Simulation summary

1. gas-phase dissociative ionization e⁻ + Bi(OMe)2 → Bi(OMe)⁺ + OCH3 + 2 e⁻: PBE0-D3(BJ)//ωB97X-D3(BJ) (remark: not checked against measurements) thermochemical threshold at 0 K 9.70 eV
2. phenol adsorbed on fluorinated α-Al2O3(0001), with 15.3 bridging F per nm², coverage 0.73 per nm², intact: rev-vdW-DF2//r2SCAN+rVV10 (remark: not checked against measurements) energy of adsorption, negative when adsorption is favorable -0.38 eV
3. CF2 adsorbed on amorphous InGaZnO4 with 6.9 OH per nm², coverage 0.86 per nm², intact: r2SCAN+rVV10 (remark: one small patch, and a learned potential made the glass; the surface is metastable, as it has a lower form; a bond of the surface opens) deformation energy of the substrate 2.15 eV, adsorbate strain energy (distortion/interaction analysis) 0.26 eV, interaction energy of the deformed adsorbate and surface -4.96 eV, nonlocal dispersion contribution to the adsorption energy -0.21 eV, ΔZPE of adsorption 0.11 eV, top harmonic vibrational wavenumber of the adsorbate 1105 cm⁻¹
4. gaseous TaS, name: tantalum monosulfide: ωB97M-V//ωB97X-D3(BJ) (remark: not checked against measurements; includes a large, rough spin-orbit shift; a ground state's spin is unsure; spin-contaminated) adiabatic electron affinity EA_ad 1.16 eV
5. cobalt disilicide (CoSi2) (space group Fm-3m), cleavage along the (110) plane, fluorite-type structure, cut between atomic planes 1.88 Å apart, with Co and Si outermost on both sides: DFT (r2SCAN) decohesion stress at 0.15 Å opening without atomic relaxation 18.9 GPa, decohesion stress at 0.3 Å opening without atomic relaxation 28.4 GPa, decohesion stress at 0.45 Å opening without atomic relaxation 31.4 GPa, decohesion stress at 0.49 Å opening without atomic relaxation 31.2 GPa, decohesion stress at 0.6 Å opening without atomic relaxation 30.7 GPa, decohesion stress at 0.8 Å opening without atomic relaxation 26.5 GPa
6. Si(111) with one H bonded to every outermost Si atom, etch step (*Si)3SiCl + HCl(g) → (*Si)2SiCl2 + *SiH (HCl breaking the Si-Si back bond), 1.15 nm² cell: RPBE//r2SCAN+rVV10 (remark: r2SCAN+rVV10 missed its lab check on barriers; a higher saddle may lie on the way; a lower path may exist; other bonds change too) activation energy from the adsorbed state 2.32 eV, transition-state energy relative to the separated reactants 2.33 eV, reverse activation barrier relative to an intermediate 1.68 eV
7. added Si atom in a-Ta36Si14N50, relaxed from the largest voids, mean over sites: DFT (r2SCAN) (remark: a learned potential made the glass) atoms-in-molecules (AIM) charge on Si at the saddle of the easiest diffusion jump 1.51 e, volume enclosed by the zero-flux surfaces around Si at the lowest-barrier hop's saddle point 11.0 Å3, m_Si at the transition state (TS) of the lowest-barrier hop 0.0 μB, Si nearest-neighbor distance in the transition state of the easiest hop 1.73 Å
8. diarsenic triselenide (As2Se3) (space group C2/m), interstitial W: hybrid DFT (HSE06) nearest-neighbour W–Se distance, charge state +5 2.40 Å, nearest-neighbour W–Se distance, charge state +4 2.43 Å, nearest-neighbour W–Se distance, charge state +2 2.27 Å, nearest-neighbour W–Se distance, charge state 0 2.34 Å, nearest-neighbour W–Se distance, charge state -2 2.28 Å
9. a single Co adatom on Rh(100): transition-state theory on PBEsol with r2SCAN+rVV10's prefactor (remark: the same calculation in r2SCAN+rVV10 missed its lab check on barriers) jump rate per path along the easiest diffusion direction at 25 °C 0.0034 s⁻¹, jump rate per path along the easiest diffusion direction at 100 °C 3.6 s⁻¹, jump rate per path along the easiest diffusion direction at 250 °C 10000 s⁻¹, jump rate per path along the easiest diffusion direction at 400 °C 820000 s⁻¹
10. clean TiN(100) slab, Ru atom (in C5H5Ru; bonded to 5 C, and to N of the surface) of the adsorbed product of the step RuCp2 → Ru(C5H5)* + C5H5*, coverage 0.86 per nm²: r2SCAN+rVV10 (remark: the product may have lower forms) shortest Ru-C bond distance 2.23 Å, maximum Ru–C bond length 2.25 Å, distance from adsorbate Ru to the bonded surface N atom 1.89 Å, vertical distance above the highest heavy atom of the adsorbate-free surface 1.7 Å
11. GaN (space group P63mc), Mg on Ga's site at the perfect basal screw dislocation, Burgers vector 1/3⟨11-20⟩, line along ⟨11-20⟩, core structure: shuffle set, in the middle of a six-membered ring, one defect per 12.7 Å of line: HSE06 on r2SCAN geometries (remark: the same calculation in r2SCAN missed its lab check in Si) defect–dislocation interaction energy, attraction counted as positive, Fermi energy 0.16 eV above the valence band edge 0.97 eV, defect–dislocation interaction energy, attraction counted as positive, Fermi energy 2.98 eV above the valence band edge 0.71 eV
12. gas-phase dissociative electron attachment e⁻ + AsH(iPr) → As(iPr)⁻ + H: r2SCAN-D4//ωB97X-D3(BJ) (remark: not checked against measurements) thermochemical threshold at 0 K 2.06 eV
13. Al3Ti (space group I4/mmm), W on Al's site, the 2b Al site, D022 structure: RPBE (remark: not checked against measurements) formation energy relative to the most stable W site in the extreme Al-rich limit, where a native defect has zero formation energy 2.58 eV, formation energy relative to the most stable W site in the extreme Ti-rich limit, where a native defect has zero formation energy 0.18 eV, defect formation energy relative to the lowest-energy W site, with chemical potentials halfway between their extremes 1.38 eV
14. fluorine interstitial (F_i) in amorphous Ga-Zn oxide with Ga:Zn = 1:2, at a site where it rests at charge -1 as a fluoride ion, with F bonded to Zn at 2.04 Å, Zn at 2.07 Å, Zn at 2.23 Å, Fermi level at the conduction band minimum, against ½F2: HSE06 (relaxed in HSE06) (remark: a learned potential made the glass; not checked against measurements; one site in one model) defect formation energy, q = -1 -3.58 eV
15. a-Ga-Zn-O (cation ratio Ga:Zn = 1:5), Zn atom (neighbours O at 1.88, 1.88 and 1.99 Å; nearest metal Zn at 2.76 Å; 2.18 Å from the defect) at an O vacancy (charge +1; the missing O was bonded to 1 Ga and 3 Zn; nearest metals Ga at 1.7 Å, Zn at 1.9 Å, Zn at 2.2 Å, Zn at 2.7 Å and Zn at 3.3 Å): LAK on r2SCAN geometries (remark: a learned potential made the glass; the structure isn't a minimum in HSE06; this form is never the stable one in HSE06) l = 0 component of the spin population in the atom's PAW augmentation sphere 0.001 electrons, p-electron spin moment of the atom within its PAW sphere 0.009 electrons, local d spin magnetization in the PAW sphere 0.012 electrons
16. wurtzite Al0.83Sc0.17N with Gd on 2.08% of the cation sites, stress-free, one quasi-random Al39Sc8GdN48 cell: DFT (r2SCAN) static dielectric constant in the c-plane, strain-clamped 8.86, low-frequency dielectric constant for E ∥ c, clamped cell 11.05
17. aqueous cleavage of the Si-O bond of Si(OH)3-OB(OH)3⁻ (a cluster model of borosilicate glass) by HF with H3O⁺, 3 further explicit waters, etchant at 1 mol/L, its parts already together, associative path: r2SCAN-D4/SMD//B3LYP-D4 (remark: this method missed its lab check) largest free energy barrier at 25 °C measured from the reactants or any preceding minimum 48.4 kJ/mol, per-bond log10 TST rate (rate in s⁻¹) for 1 M preassociated etchant at T = 25 °C 4.3
18. gas-phase dissociative ionization e⁻ + IrCp(CO) → Ir(CO) + Cp⁺ + 2 e⁻: B2GP-PLYP-D3(BJ)//ωB97X-D3(BJ) (remark: not checked against measurements; a ground state's spin is unsure) thermochemical threshold at 0 K 11.43 eV
19. monoclinic ZrO2 of space group P21/c doped with Y (6.25% of cation sites) and Si (3.12% of cation sites), compensated by vacancies on 1.56% of O sites, stress-free, one quasi-random Zr29Y2SiO63 cell: DFT (PBEsol) (remark: not checked against measurements) shortest pseudocubic lattice parameter 5.151 Å, intermediate pseudocubic lattice parameter 5.198 Å, pseudocubic long-axis length 5.334 Å
20. magnesium- and hafnium-codoped wurtzite AlN, with 16.7% and 16.7% of cation sites occupied, respectively, (0001) film at -3% biaxial strain, one quasi-random Al32Mg8Hf8N48 cell, single domain: DFT (LDA) (remark: not checked against measurements) e33 1.66 C m⁻², e31 -0.78 C m⁻², e15 -0.57 C m⁻², clamped-film piezoelectric coefficient e31,f -1.49 C m⁻²
21. 3C-carborundum, Pd-on-Si substitution, charge +2: DFT (r2SCAN) Pd displacement from the ideal lattice site 0.00 Å
22. shorted capacitor of wurtzite Al0.67Sc0.33N (0001) on Pt(111) and under Al(111), 8 cation planes thick, ordered alloy with zigzag chains of the rarer cation, fcc Pt and fcc Al strained to fit the film, abrupt single-domain model, polarized away from the top interface, planes counted from the interface that the polarization points away from: r2SCAN+rVV10 (remark: not checked against measurements; an electrode reconstructed) local cation–anion polar displacement normal to the interface at cation plane 1 0.52 Å, local cation–anion polar displacement normal to the interface at cation plane 2 0.54 Å, local cation–anion polar displacement normal to the interface at cation plane 3 0.55 Å, local cation–anion polar displacement normal to the interface at cation plane 4 0.54 Å, local cation–anion polar displacement normal to the interface at cation plane 5 0.54 Å, local cation–anion polar displacement normal to the interface at cation plane 6 0.54 Å
23. In-Ga-Zn oxide (amorphous, 1:2:1 metal atomic ratio), H atom (neighbours Zn at 1.64 Å (which has 3 O), Zn at 1.73 Å (3 O); nearest O at 2.76 and 2.88 Å) at an O vacancy holding one H (charge 0; as H on metal; the missing O was bonded to 1 In and 2 Zn; nearest metals Zn at 1.8 Å, Zn at 1.8 Å, In at 2.6 Å, Ga at 3.3 Å and Ga at 3.7 Å): HSE06 on r2SCAN geometries (remark: a learned potential made the glass; this form is never the stable one in HSE06) l = 0 component of the spin population in the atom's PAW augmentation sphere 0.009 electrons
24. Pd at the Cu(111)/TiN(111) coincidence interface with N-terminated TiN, one solute atom per 0.66 nm², matched at 4:3 surface cells, rotated by 30°, TiN strained by -2.4% and -2.4%: DFT (r2SCAN) (remark: not checked against measurements; an idealized interface, with no sites tried inside the TiN) energy change on moving the solute from a substitutional site in bulk Cu to the most stable segregation site 0.01 eV